* amorphous In-Ga-Zn oxide (In:Ga:Zn = 1:4:1), Ga atom (bonded to 4 O; 3.96 Å from the defect) at interstitial H (charge -1; as a hydroxyl; nearest metals Ga at 2.3 Å, Ga at 2.5 Å, Ga at 2.5 Å, Ga at 2.9 Å and In at 3.3 Å): HSE06 on r2SCAN geometries (remark: such values missed their lab check; a learned potential made the glass; metals trap two of the electrons, and in HSE06 such forms are almost never as stable as charge +1; includes a lasting rearrangement of the glass) ⁷¹Ga quadrupolar coupling constant C_Q -13.1 MHz
* amorphous In-Ga oxide (In:Ga = 1:5), Ga atom (bonded to 4 O; to 5 O without the defect; 2.28 Å from the defect) at an O vacancy holding one H (charge +1; as H on metal; the missing O was bonded to 1 In and 2 Ga; nearest metals Ga at 1.7 Å, In at 2.1 Å, Ga at 2.3 Å, Ga at 3.2 Å and Ga at 3.4 Å): HSE06 on r2SCAN geometries (remark: such values missed their lab check; a learned potential made the glass) ⁷¹Ga quadrupolar coupling constant C_Q 23.2 MHz
* amorphous oxide of Ga and Zn in the atomic ratio 2:1, Ga atom (bonded to 4 O; 3.13 Å from the defect) at interstitial H (charge +1; as a hydroxyl; nearest metals Ga at 2.4 Å, Zn at 2.5 Å, Ga at 2.6 Å, Ga at 3.0 Å and Ga at 3.1 Å): LAK on r2SCAN geometries (remark: such values missed their lab check; a learned potential made the glass) ⁷¹Ga quadrupolar coupling constant C_Q -8.8 MHz
* amorphous oxide of Ga and Zn in the atomic ratio 5:1, Ga atom (bonded to 4 O; 3.01 Å from the defect) at an O vacancy holding one H (charge +1; as H on metal; the missing O was bonded to 3 Ga; nearest metals Ga at 1.6 Å, Ga at 1.9 Å, Ga at 3.0 Å, Ga at 3.2 Å and Ga at 3.6 Å): LAK on r2SCAN geometries (remark: such values missed their lab check; a learned potential made the glass; includes a lasting rearrangement of the glass) ⁷¹Ga quadrupolar coupling constant C_Q 14.9 MHz